Simulation summary

Q: What does r²SCAN give for Rh4Ni5Fe [C2/m, #12]?
A: The site-resolved magnetic moment (Fe) is 3.26 μ_B.

Q: What does r²SCAN give for MnCr2V3 [P4/mmm, #123]?
A: The site-resolved magnetic moment (Cr) is 1.73 μ_B and the site-resolved magnetic moment (Mn) is 2.18 μ_B.

Task: estimate the r²SCAN result for Fe11VY [Imm2, #44].
Answer: site-resolved magnetic moment (Y) -0.38 μ_B and site-resolved magnetic moment (V) -1.93 μ_B

Q: What does r2SCAN+U give for SrLa7Mn8O24 [Pm-3m]?
A: The site-resolved magnetic moment (Mn) is 3.36 μ_B.

Task: estimate the r2SCAN+U result for PuLa3Cs3O8 [R-3m, #166].
Answer: site-resolved magnetic moment (Pu) 3.58 μ_B

Q: What does r²SCAN give for MnCr2GeN [I4/mcm, #140]?
A: The site-resolved magnetic moment (Cr) is 1.85 μ_B, the site-resolved magnetic moment (Mn) is -3.16 μ_B and the site-resolved magnetic moment (N) is -0.06 μ_B.

Q: What does r²SCAN give for MnCe6Si2S14 [P3, #143]?
A: The site-resolved magnetic moment (Mn) is 4.29 μ_B.

Q: What does r2SCAN+U give for PuUTl2Br8 [P2/m, #10]?
A: The site-resolved magnetic moment (U) is 2.73 μ_B and the site-resolved magnetic moment (Pu) is 4.82 μ_B.

Q: What does r2SCAN+rVV10 give for PaSr3Na2Se6 [C2/m, #12]?
A: The site-resolved magnetic moment (Pa) is 0.99 μ_B.

Q: What does r²SCAN give for Sn2MnHf5 [I4/mcm, #140]?
A: The site-resolved magnetic moment (Mn) is 2.44 μ_B.

Task: estimate the r²SCAN result for Y4Si2C [C2/m, #12].
Answer: site-resolved magnetic moment (C) -0.03 μ_B

Q: What does r2SCAN+rVV10 give for MoFeCs2S4 [Fddd, #70]?
A: The site-resolved magnetic moment (Fe) is 2.84 μ_B, the site-resolved magnetic moment (Mo) is -0.81 μ_B and the site-resolved magnetic moment (S) is 0.03 μ_B.

Q: What does r²SCAN give for Pt2RhV [Ama2, #40]?
A: The site-resolved magnetic moment (V) is 0.90 μ_B and the site-resolved magnetic moment (Rh) is -0.50 μ_B.

Q: What does r²SCAN give for NaLaEuF6 [P3]?
A: The site-resolved magnetic moment (Eu) is 6.76 μ_B.

Task: estimate the r²SCAN result for RhGdSr3O6 [R-3c, #167].
Answer: site-resolved magnetic moment (Gd) 6.85 μ_B

Task: estimate the r²SCAN result for RuRhAcO6 [P312, #149].
Answer: site-resolved magnetic moment (Rh) -0.32 μ_B and site-resolved magnetic moment (Ru) 1.39 μ_B

Q: What does r²SCAN give for Fe6MgY12 [Im-3, #204]?
A: The site-resolved magnetic moment (Y) is -0.15 μ_B, the site-resolved magnetic moment (Mg) is -0.03 μ_B and the site-resolved magnetic moment (Fe) is 2.25 μ_B.

Q: What does r²SCAN give for ZrAgLi2F8 [I-4, #82]?
A: The site-resolved magnetic moment (Ag) is 0.61 μ_B.

Q: What does r2SCAN+U give for In2PuO6 [P42/mnm]?
A: The site-resolved magnetic moment (Pu) is 2.23 μ_B.

Q: What does r2SCAN+rVV10 give for InBa3O [Pm-3m, #221]?
A: The site-resolved magnetic moment (In) is 0.29 μ_B.

Task: estimate the r²SCAN result for ZnEuSi [P63/mmc, #194].
Answer: site-resolved magnetic moment (Eu) 6.80 μ_B and site-resolved magnetic moment (Si) -0.07 μ_B

Q: What does r2SCAN+U give for MoNa2CsF6 [P21/c, #14]?
A: The site-resolved magnetic moment (Mo) is 1.73 μ_B.

Q: What does r2SCAN+U give for W2Gd2O7 [I41/a, #88]?
A: The site-resolved magnetic moment (Gd) is 6.85 μ_B and the site-resolved magnetic moment (W) is 0.97 μ_B.

Task: estimate the r²SCAN result for Fe2CrV6 [P-3m1, #164].
Answer: site-resolved magnetic moment (Cr) -1.12 μ_B and site-resolved magnetic moment (Fe) 2.28 μ_B